First-principles data

monoclinic Nb₆Mo₃O₁₈(SeO₃)₄(SeO₄)₂ (C2)
functional: HSE06+D3
density: 4.30 g/cm3
E_compound − E_competing phases: 49 meV per atom

orthorhombic cesium tantalum niobium sulfide CsTaNbS₄ (Pmm2)
functional: DFT-r2SCAN
density: 5.12 g/cm3
E_compound − E_competing phases: -14 meV per atom
cohesive energy per atom: 5.29 eV per atom
DOS(E_F): 0.35 per eV per atom

orthorhombic cadmium beryllium oxide CdBeO₂ (Pna2₁)
functional: r2SCAN+rVV10
density: 6.12 g/cm3
E_compound − E_competing phases: 96 meV per atom
cohesive energy per atom: 4.80 eV per atom

rhombohedral lead cadmium titanium oxide PbCd₂TiO₆ (R3)
functional: r2SCAN+rVV10
density: 7.51 g/cm3
E_compound − E_competing phases: 32 meV per atom
cohesive energy per atom: 4.63 eV per atom

cubic ytterbium gold telluride Yb₃Au₂Te₄ (F4̄3m)
functional: r2SCAN+rVV10
density: 9.44 g/cm3
E_compound − E_competing phases: 25 meV per atom
cohesive energy per atom: 3.93 eV per atom
DOS(E_F): 0.41 per eV per atom

ScAl2Te4 (R-3m)
functional: r2SCAN+rVV10
density: 4.66 g/cm3
E_compound − E_competing phases: 84 meV per atom
cohesive energy per atom: 3.85 eV per atom
DOS(E_F): 0.43 per eV per atom

tetragonal cadmium chloride CdCl₂ (I4̄2d)
functional: r2SCAN+rVV10
density: 3.61 g/cm3
E_compound − E_competing phases: 120 meV per atom
cohesive energy per atom: 2.63 eV per atom
experiment: CdCl2 (R-3m): density 4.047 g/cm³ (298 K, specific gravity), cohesive energy 2.53 eV per atom

Re3B (Cmcm)
functional: DFT-PBEsol
density: 19.36 g/cm3
DOS(E_F): 0.56 per eV per atom
experiment: density 19.36 g/cm³ (orthorhombic, theoretical density from lattice)

hexagonal La-Rh-Pb compound LaRhPb (P6̄2m)
functional: DFT-PBE
density: 10.18 g/cm3
E_compound − E_competing phases: -60 meV per atom
cohesive energy per atom: 4.96 eV per atom
DOS(E_F): 1.08 per eV per atom

trigonal cesium scandium tungsten oxide CsScW₂O₈ (P3̄m1)
functional: DFT-r2SCAN
density: 4.65 g/cm3
E_compound − E_competing phases: 5 meV per atom
cohesive energy per atom: 6.32 eV per atom

Cs3TaSe4 (Pnma)
functional: r2SCAN+rVV10
density: 4.79 g/cm3
E_compound − E_competing phases: -175 meV per atom
cohesive energy per atom: 4.09 eV per atom

scheelite-type AgTcO₄
functional: DFT-r2SCAN
density: 5.52 g/cm3
E_compound − E_competing phases: -154 meV per atom
cohesive energy per atom: 4.64 eV per atom

orthorhombic Ba-La-Ga compound BaLa₃Ga₆ (Amm2)
functional: DFT-r2SCAN
density: 5.94 g/cm3
E_compound − E_competing phases: 39 meV per atom
cohesive energy per atom: 3.78 eV per atom
DOS(E_F): 0.52 per eV per atom

trigonal magnesium aluminum oxide Mg₆Al₂O₉ (P3̄1m)
functional: DFT-r2SCAN
density: 3.64 g/cm3
E_compound − E_competing phases: 75 meV per atom
cohesive energy per atom: 5.54 eV per atom

hexagonal W-Re compound WRe₄₇ (P6̄2m)
functional: DFT-r2SCAN
density: 20.97 g/cm3
E_compound − E_competing phases: 15 meV per atom
DOS(E_F): 0.72 per eV per atom

orthorhombic calcium bismuth telluride Ca₄Bi₂Te (Pbam)
functional: r2SCAN+rVV10
density: 4.81 g/cm3
E_compound − E_competing phases: 110 meV per atom
cohesive energy per atom: 3.56 eV per atom

CsGaF4 (Pmmn)
functional: DFT-PBEsol
density: 4.85 g/cm3

tetragonal K-Cu-Au compound KCu₂Au₄ (P4/mmm)
functional: DFT-PBE
density: 10.65 g/cm3
E_compound − E_competing phases: 85 meV per atom
cohesive energy per atom: 2.96 eV per atom
DOS(E_F): 0.26 per eV per atom

PuMg2Ni2 (Pmmn)
functional: DFT-r2SCAN
density: 7.31 g/cm3
E_compound − E_competing phases: 99 meV per atom
cohesive energy per atom: 3.28 eV per atom
DOS(E_F): 0.76 per eV per atom

tetragonal Rb₂SnI₂Cl₂ (I4/mmm)
functional: r2SCAN+rVV10
density: 3.72 g/cm3
E_compound − E_competing phases: 32 meV per atom
cohesive energy per atom: 3.05 eV per atom

β-TaON (P2₁/c)
functional: r2SCAN+rVV10
density: 11.02 g/cm3
E_compound − E_competing phases: -81 meV per atom
cohesive energy per atom: 7.57 eV per atom

Cs2SnCl4 (I4/mmm)
functional: r2SCAN+rVV10
density: 3.37 g/cm3
E_compound − E_competing phases: 32 meV per atom
cohesive energy per atom: 3.34 eV per atom

trigonal NiSi₃As (P3̄m1)
functional: DFT-r2SCAN
density: 4.02 g/cm3
cohesive energy per atom: 4.49 eV per atom
DOS(E_F): 0.257 per eV per atom

tetragonal MgAl₂GeAs₄ (I4̄)
functional: DFT-r2SCAN
density: 3.94 g/cm3
E_compound − E_competing phases: 32 meV per atom
cohesive energy per atom: 3.50 eV per atom

tetragonal yttrium cobalt aluminum carbide YCo₂Al₂C (P4/mmm)
functional: DFT-r2SCAN
density: 5.51 g/cm3
E_compound − E_competing phases: 221 meV per atom
cohesive energy per atom: 5.02 eV per atom
DOS(E_F): 0.37 per eV per atom

hexagonal magnesium tantalum boride MgTaB₄ (P6/mmm)
functional: DFT-r2SCAN
density: 7.35 g/cm3
E_compound − E_competing phases: 36 meV per atom
cohesive energy per atom: 6.25 eV per atom
DOS(E_F): 0.28 per eV per atom

rhombohedral Ba₃In(BO₃)₃ (R3̄)
functional: DFT-r2SCAN
density: 5.27 g/cm3
E_compound − E_competing phases: -35 meV per atom
cohesive energy per atom: 6.12 eV per atom

tetragonal magnesium zinc oxide Mg₃ZnO₄ (I4/mmm)
functional: DFT-r2SCAN
density: 4.46 g/cm3
E_compound − E_competing phases: 22 meV per atom
cohesive energy per atom: 4.86 eV per atom

orthorhombic hafnium niobium boride Hf₃Nb₂B₆ (Cmmm)
functional: DFT-r2SCAN
density: 10.31 g/cm3
E_compound − E_competing phases: 9 meV per atom
cohesive energy per atom: 7.17 eV per atom
DOS(E_F): 0.25 per eV per atom

NaVMoO6 (Cm)
functional: r2SCAN+U
density: 3.81 g/cm3
E_compound − E_competing phases: 2 meV per atom

SmPdZn (P-62m)
functional: DFT-r2SCAN
density: 8.81 g/cm3
E_compound − E_competing phases: 10 meV per atom
DOS(E_F): 0.65 per eV per atom

cubic K(PF₆)Kr (F4̄3m)
functional: DFT-r2SCAN
density: 2.54 g/cm3
E_compound − E_competing phases: 56 meV per atom
cohesive energy per atom: 3.67 eV per atom